The reaction acetone → C3H6O* (in which the surface's O-Si bond parts) on amorphous SiO2 film surface with an areal OH density of 4.1/nm² (1.45 nm² supercell) was studied in r2SCAN+rVV10 (remark: one patch of a glass that a learned potential made; the slab has a lower form), where its newly formed C-O bond length in the product equals 1.42 Å and its newly formed O-Si bond length in the product equals 1.63 Å.